DFT results

Q: What does r²SCAN+SOC give for a Hf_Pt^{0} center (site 2 of 2) in orthorhombic scandium hafnium platinum silicide (ScHfPt4Si2) [Amm2] (32-atom simulation cell, with respect to the elemental phases) (remark: doubtful: it includes the strain energy of another functional's geometry)?
A: The E_f is 1.79 eV.

Q: What does HSE06 give for a neutral Zn vacancy in Rb2Zn2OS2 [C2/m] (28-atom cell, from the pure elements) (remark: doubtful: it includes the strain energy of another functional's geometry)?
A: The E_f is 4.62 eV.

Task: estimate the HSE06 result for a V_Y^{0} center (next to 2 Se and 4 Si) in tetragonal Y2SiSe [P4/mmm] (calculated in a cell of 32 atoms).
Answer: density of states within about 0.4 eV of the Fermi energy 0.260 states/eV per atom

Q: What does PET-OMat-S (machine-learned potential) give for the (100) surface of CoAl2TeO8 [Cmmm] (9.2 Å film)?
A: The surface energy σ is 1.42 J/m^2.

Q: What does r2SCAN give for the (10-10) surface of hexagonal hafnium titanium germanide (HfTiGe) [P-62m] (thickness t = 18.2 Å)?
A: The surface energy σ is 2.38 J/m^2.

Experimentally, undoped Mg2SiO4 (forsterite, Pnma) has a band gap of 8.4 eV (single crystal).
Q: What does HSE06 give for Ir substituting for Mg in Mg2SiO4 [Fd-3m] (1 in 8) (remark: doubtful)?
A: The theoretical widest gap in the density of states around E_F is 1.325 eV.

Q: What does PBEsol give for a Ti_Mg^{0} center (site 2 of 2) in cubic magnesium titanium hydride (Mg7TiH16) [Fm-3m] (calculated in a cell of 24 atoms) (remark: doubtful)?
A: The near-E_F spin polarization is 5.14 %.

Q: What does r2SCAN give for rhombohedral strontium palladium fluoride (SrPdF6) [R-3m] (remark: doubtful)?
A: The effective mass of electrons is 1.55 m0.

Task: estimate the PBEsol result for a neutral Mn vacancy in Mn6CN2 [P-31m] (27-atom cell, from the pure elements).
Answer: E_f 1.52 eV

Task: estimate the PBEsol result for a slab model of the (010) surface of Ca-Ni-Al compound CaNiAl (approximately 8 Å thick, indexed in the ordered unit cell, with Pt on the outermost Ni sites).
Answer: density of states within about 0.2 eV of the Fermi energy 0.434 states/eV per atom

In the lab, In0.4Ga0.6P (alloy, F-43m) shows a band gap of 1.85 eV (approximate, 30-35 nm film made by In ion implantation into GaP(111) and annealing).
Q: What does r2SCAN give for a V_Ga^{0} center (site 2 of 2) in monoclinic ordered In0.4Ga0.6P [C2] (calculated in a cell of 30 atoms)?
A: The theoretical widest gap in the density of states around E_F is 1.550 eV and the theoretical HOMO-LUMO energy gap ΔE_HL is 0.000 eV.

Q: What does vdW-DF2 give for a V_P^{0} center (site 2 of 3) in tetragonal strontium silver copper phosphide (Sr2AgCu3P4) [P-4m2] (30-atom simulation cell, with respect to the elemental phases) (remark: doubtful: it includes the strain energy of another functional's geometry)?
A: The E_f is -0.82 eV.

Q: What does optB88-vdW give for a two-dimensional crystal of monoclinic AsSe2 [C2/m] (1 ML)?
A: The ionization potential (IP) is 5.15 eV.

Task: estimate the HSE06 result for Zr substituting for Hf in Hf4GeSi [P4/mcc] (1 in 16).
Answer: density of states within about 0.4 eV of the Fermi energy 0.306 states/eV per atom

Task: estimate the r²SCAN+SOC result for a H_i^{0} center in triclinic Sr-Zn-Ga compound SrZn3Ga9 [P-1] (calculated in a cell of 26 atoms).
Answer: density of states within about 0.4 eV of the Fermi energy 0.303 states/eV per atom

Q: What does PBEsol+DMFT give for thiospinel NiRh2S4?
A: The largest paramagnetic-state d-shell local moment at long times is 0.200 μB, the highest instantaneous on-site magnetic moment of the d electrons is 1.206 μB and the QP mass enhancement is 1.295.